First-principles data

According to HSE, Au substituting for Pd (next to 12 Pd) in TiPd7 (C2/m) (1 in 28) has a substitution energy of -0.2 eV. According to PET-OMAD-S (machine-learned potential), Lu substituting for In in Pd3In (Pm-3m) (1 in 8) has a substitution energy of -1.2 eV. According to GAM, sulfur at the nitrogen position in Zr3InN2 (#194) (substituted fraction x = 1/12) (remark: doubtful: it includes the strain energy of another functional's geometry) has a substitution energy of 1.1 eV. At the HSE level, antimony at the tellurium position in PtSeTe (#12) (substituted fraction x = 1/12) (remark: doubtful: it includes the strain energy of another functional's geometry) shows a substitution energy of -0.1 eV. According to HSE, tantalum at the magnesium position in rock salt magnesium selenide (substituted fraction x = 1/27) has a substitution energy of 3.4 eV. According to r²SCAN, Zn substituting for Cu (site 1 of 2) in TiCu2 (P63/mmc) (1 in 24) has a substitution energy of -0.3 eV. At the PET-OMAD-S (machine-learned potential) level, niobium at the zirconium position (site 1 of 2) in HfZrSe2Te2 (#156) (substituted fraction x = 1/6) (remark: doubtful: it includes the strain energy of another functional's geometry) shows a substitution energy of 1.7 eV. At the r²SCAN level, calcium at the scandium position in Sc2InAlN4 (#65) (substituted fraction x = 1/8) shows a substitution energy of 3.8 eV. At the r²SCAN+SOC level, Au substituting for Zn in Rh2NiZn4 (I4/mmm) (1 in 16) shows a substitution energy of 1.1 eV. At the LDA level, gold at the zinc position in Ti2ZnSb3 (#115) (substituted fraction x = 1/4) (remark: doubtful: it includes the strain energy of another functional's geometry) shows a substitution energy of 0.1 eV. At the r²SCAN level, tin at the aluminum position in LaAg6Al2 (#123) (substituted fraction x = 1/8) shows a substitution energy of -0.2 eV. According to HSE, bismuth at the tellurium position in Ag2ZnGeTe4 (#121) (substituted fraction x = 1/16) (remark: doubtful: it includes the strain energy of another functional's geometry) has a substitution energy of 1.3 eV. According to GGA-PBEsol, Te substituting for S (site 1 of 3) in Pb2SSe (Pm) (1 in 12) has a substitution energy of 0.5 eV. At the HSE level, C substituting for B (9-fold site) in V2MoB4 (Immm) (1 in 20) shows a substitution energy of 2.0 eV. According to HSE, copper at the selenium position (site 1 of 2) in 3R-indium monoselenide (substituted fraction x = 1/14) (remark: doubtful: it includes the strain energy of another functional's geometry) has a substitution energy of 3.8 eV. According to rVV10, antimony at the silicon position in ilmenite-type magnesium metasilicate (substituted fraction x = 1/8) (remark: doubtful: it includes the strain energy of another functional's geometry) has a substitution energy of 6.2 eV. According to r²SCAN+rVV10+SOC, Na substituting for Bi in rhombohedral Bi2Te3 (R-3m) (1 in 14) (remark: doubtful: it includes the strain energy of another functional's geometry) has a substitution energy of -0.4 eV. According to r²SCAN, aluminum at the cadmium position in Cu2CdO4 (#88) (substituted fraction x = 1/4) (remark: doubtful) has a substitution energy of -3.1 eV. At the r²SCAN+rVV10 level, Mn substituting for Ni (next to 12 Ni) in Ni3Fe (P4/mmm) (1 in 24) (remark: doubtful: it includes the strain energy of another functional's geometry) shows a substitution energy of -0.8 eV. At the SCAN+rVV10 level, gallium at the zinc position in ZnN2F2 (#12) (substituted fraction x = 1/7) (remark: doubtful: it includes the strain energy of another functional's geometry) shows a substitution energy of 1.8 eV. At the vdW-DF2 level, hydrogen at the gallium position in IGZO (#160) (substituted fraction x = 1/4) (remark: doubtful: it includes the strain energy of another functional's geometry) shows a substitution energy of 5.3 eV. At the MACE-MPA-0 (machine-learned potential) level, phosphorus at the sulfur position (site 1 of 8) in BeCdZn2S4 (#8) (substituted fraction x = 1/16) shows a substitution energy of 1.4 eV. At the PET-MAD-S 1.6 (machine-learned potential) level, Pb substituting for Si in RuPdGeSi (Pmn21) (1 in 8) shows a substitution energy of 2.2 eV. According to PET-OMat-S (machine-learned potential), Pd substituting for Pt in PtB (R-3m) (1 in 14) has a substitution energy of 0.4 eV.